First-principles data

We ran r2SCAN+D3(BJ)-ATM on the Li_Mg defect (site 2 of 2) in monoclinic ordered Mg0.75Zn0.25O (C2/c, monoclinic) (1 out of 12) (remark: doubtful: it includes the strain energy of another functional's geometry) and found that its substitution energy is 3.36 eV.
When Au substituting for Cu in NbPtCu4 (F-43m) (1 in 16) is calculated with MACE-MPA-0 (machine-learned potential), the substitution energy is 0.47 eV.